Formula, Case, Functional, Remark, Principal ²⁵Mg hyperfine value (smallest in size) [MHz], Principal ²⁵Mg hyperfine value (middle in size) [MHz], Principal ²⁵Mg hyperfine value (largest in size) [MHz]
MgO, "Pd-on-Mg substitution (Pd_Mg), charge +1, spin 1/2, about D4h symmetry, nucleus: Mg with 6 O at 2.07 to 2.15 Å, 3.01 Å from the atom with the most spin, mean of 8 alike", HSE, the isotropic part lacks core polarization, 0.35, 0.66, 0.74